Computed values

Within r2SCAN+rVV10, a shorted capacitor of tetragonal (P4mm) KNbO3 (001) between MoO2-ended SrMoO3(001) electrodes (17 cation planes thick, ending in KO, cubic perovskite SrMoO3 strained to fit the film, abrupt single-domain model) (remark: not checked against measurements; sensitive to the k-mesh; carriers spilled into the film in r2SCAN+rVV10, so barriers and fields reflect a pinned band edge, not the interface) is found to have an out-of-plane electric field in the film (negative when opposite to the polarization) of -1.5 MV/cm.
a tetragonal PbTiO<sub>3</sub>(001) film (space group P4mm) between two short-circuited RuO<sub>2</sub>-terminated SrRuO<sub>3</sub>(001) electrodes (9 cation planes thick, ending in PbO, cubic perovskite SrRuO3 strained to fit the film, abrupt single-domain model) was studied in LDA on r2SCAN+rVV10 geometries (remark: not checked against measurements; the film is so thin that its interfaces distort its middle; a band edge may be pinned at the Fermi level), where its out-of-plane electric field in the film (negative when opposite to the polarization) equals -3.5 MV/cm.
Within r2SCAN+rVV10, a tetragonal PbTiO<sub>3</sub>(001) film (space group P4mm) between two short-circuited SrO-terminated SrVO<sub>3</sub>(001) electrodes (17 cation planes thick, ending in TiO2, cubic perovskite SrVO3 strained to fit the film, abrupt single-domain model) (remark: not checked against measurements; sensitive to spin; carriers spilled into the film in r2SCAN+rVV10, so barriers and fields reflect a pinned band edge, not the interface) is found to have an out-of-plane electric field in the film (negative when opposite to the polarization) of -4.2 MV/cm.
Within RPBE on r2SCAN+rVV10 geometries, a shorted capacitor of tetragonal (P4mm) BaTiO3 (001) between Ni-ended NiAl(001) electrodes (16 cation planes thick, ending in TiO2 below and BaO above, CsCl-type NiAl strained to fit the film, abrupt single-domain model, polarized toward the top interface) (remark: not checked against measurements; a band edge is near the Fermi level in r2SCAN+rVV10, so carriers may spill into the film) is found to have an out-of-plane electric field in the film (negative when opposite to the polarization) of 0.0 MV/cm.
an MFM capacitor at V = 0 (film: Pca21 Hf<sub>0.5</sub>Zr<sub>0.5</sub>O<sub>2</sub> (111), both electrodes: Ru (0001)) (6 cation planes thick, ordered alloy, hcp Ru strained to fit the film, abrupt single-domain model, polarization counted from cubic fluorite, with 1/2 O removed and 1/2 F added for each outermost cation at its top interface, polarized toward the top interface) was studied in TASK on r2SCAN+rVV10 geometries (remark: not checked against measurements), where its out-of-plane electric field in the film (negative when opposite to the polarization) equals 0.8 MV/cm.
the Rh(110)/w-Al<sub>0.67</sub>Sc<sub>0.33</sub>N(0001)/Rh(110) capacitor in short circuit (8 cation planes thick, ordered alloy with zigzag chains of the rarer cation, fcc Rh strained to fit the film, abrupt single-domain model) was studied in RPBE on r2SCAN+rVV10 geometries (remark: not checked against measurements; the electrode is strained by up to 5.0%), where its out-of-plane electric field in the film (negative when opposite to the polarization) equals -5.0 MV/cm.
the Pt(111)/w-Zn<sub>0.67</sub>Mg<sub>0.33</sub>O(0001)/Pt(111) capacitor in short circuit (8 cation planes thick, ordered alloy with zigzag chains of the rarer cation, fcc Pt strained to fit the film, abrupt single-domain model) was studied in LDA on r2SCAN+rVV10 geometries (remark: not checked against measurements; a band edge may be pinned at the Fermi level), where its out-of-plane electric field in the film (negative when opposite to the polarization) equals 3.0 MV/cm.
the Pt(111)/w-AlN(0001)/Pt(111) capacitor in short circuit (16 cation planes thick, fcc Pt strained to fit the film, abrupt single-domain model) was studied in r2SCAN+rVV10 (remark: not checked against measurements; an electrode reconstructed), where its out-of-plane electric field in the film (negative when opposite to the polarization) equals 0.0 MV/cm.
Within RPBE on r2SCAN+rVV10 geometries, the Rh(110)/w-AlN(0001)/Rh(110) capacitor in short circuit (8 cation planes thick, fcc Rh strained to fit the film, abrupt single-domain model) (remark: not checked against measurements) is found to have an out-of-plane electric field in the film (negative when opposite to the polarization) of -5.5 MV/cm.
(0001)-oriented wurtzite-type Ga<sub>0.67</sub>Sc<sub>0.33</sub>N between Mo-terminated MoN(0001) electrodes at zero bias (8 cation planes thick, ordered alloy with zigzag chains of the rarer cation, NiAs-type MoN strained to fit the film, single domain) was studied in RPBE on r2SCAN+rVV10 geometries (remark: not checked against measurements; an interface reacted), where its out-of-plane electric field in the film (negative when opposite to the polarization) equals 0.0 MV/cm.
Within PBEsol on r2SCAN+rVV10 geometries, a wurtzite-phase AlN(0001) capacitor with VO<sub>2</sub>-terminated SrVO<sub>3</sub>(001) top and bottom electrodes shorted together (8 cation planes thick, cubic perovskite SrVO3 strained to fit the film, abrupt single-domain model) (remark: not checked against measurements; an electrode reconstructed; sensitive to spin) is found to have an out-of-plane electric field in the film (negative when opposite to the polarization) of -8.8 MV/cm.
a metal-ferroelectric-metal stack of (001)-oriented Pca2_1 HfO<sub>2</sub> and Si-terminated WSi<sub>2</sub>(001) at zero bias (8 cation planes thick, tetragonal WSi2 strained to fit the film, abrupt single-domain model, polarization counted from cubic fluorite) was studied in PBEsol on r2SCAN+rVV10 geometries (remark: not checked against measurements), where its out-of-plane electric field in the film (negative when opposite to the polarization) equals 3.5 MV/cm.
Within RPBE on r2SCAN+rVV10 geometries, a shorted capacitor of polar (Pca21) ZrO2 (001) between Ta-ended TaN(111) electrodes (8 cation planes thick, rock-salt TaN strained to fit the film, abrupt single-domain model, polarization counted from cubic fluorite) (remark: not checked against measurements; an electrode reconstructed) is found to have an out-of-plane electric field in the film (negative when opposite to the polarization) of 3.0 MV/cm.
Within TASK on r2SCAN+rVV10 geometries, a wurtzite AlN(0001) thin film sandwiched between IrAl(110) electrodes under short-circuit conditions (8 cation planes thick, CsCl-type IrAl strained to fit the film, abrupt single-domain model) (remark: not checked against measurements; the electrode is strained by up to 5.8%; sensitive to the k-mesh) is found to have an out-of-plane electric field in the film (negative when opposite to the polarization) of 0.3 MV/cm.
Within TASK on r2SCAN+rVV10 geometries, a shorted metal-ferroelectric-metal structure of Pca2_1 Hf<sub>0.5</sub>Zr<sub>0.5</sub>O<sub>2</sub>(001) with Ti-terminated TiN(111) as top and bottom electrodes (8 cation planes thick, ordered alloy, rock-salt TiN strained to fit the film, abrupt single-domain model, polarization counted from cubic fluorite, with 1/2 N added for each outermost cation at its top interface, polarized away from the top interface) (remark: not checked against measurements; the film became distorted at an interface) is found to have an out-of-plane electric field in the film (negative when opposite to the polarization) of -4.2 MV/cm.
a short-circuited TiN(111)/Zn<sub>0.67</sub>Mg<sub>0.33</sub>O(0001)/TiN(111) capacitor with a wurtzite film and Ti-terminated electrodes (8 cation planes thick, ordered alloy with zigzag chains of the rarer cation, rock-salt TiN strained to fit the film, single domain) was studied in LDA on r2SCAN+rVV10 geometries (remark: not checked against measurements; the electrode is strained by up to 6.1%; an interface reacted; carriers spilled into the film in r2SCAN+rVV10, so barriers and fields reflect a pinned band edge, not the interface), where its out-of-plane electric field in the film (negative when opposite to the polarization) equals 6.8 MV/cm.